Calculated properties

1. cyclo[CH2CH2CH2CHCH] adsorbed on Cu(111): rev-vdW-DF2 change in zero-point energy upon adsorption 0 eV, q_ads (Bader) 0.02 e, adsorption-induced work function shift Δφ for a surface area of 0.9 nm² per adsorbate -0.97 eV, highest harmonic vibrational frequency of the adsorbate 3065 1/cm
2. cleavage of the Si–O bond by NH3 in water for the Si(OSiH3)(OH)2-OSiH3 cluster model of SiO2, extra explicit waters: 3, etchant: 1 M, mechanism: associative, path: alternative to the lowest found: LC-ωPBE-D3(BJ)/SMD//B3LYP-D4 (remark: this method missed its lab check) ΔG‡(25 °C, largest rise from reactants or any earlier minimum) 123.6 kJ/mol
3. amorphous In-Zn oxide (In:Zn = 5:1), O atom (bonded to 3 In and 1 Zn; 2.93 Å from the defect) at an O vacancy (charge 0; the missing O was bonded to 4 In; nearest metals In at 2.1 Å, In at 2.2 Å, In at 2.6 Å, In at 2.7 Å and Zn at 3.3 Å): LAK on r2SCAN geometries (remark: such values missed their lab check; a learned potential made the glass; the structure isn't a minimum in HSE06) ¹⁷O QCC (C_Q) 2.72 MHz
4. amorphous multicomponent oxide with In, Ga and Zn cations in a mole ratio of 2:1:2, O atom (bonded to 1 In and 3 Zn at 1.87 to 2.17 Å), pristine, quenched model 2: HSE06 on r2SCAN geometries (remark: such values missed their lab check; a learned potential made the glass) ¹⁷O QCC (C_Q) 1.80 MHz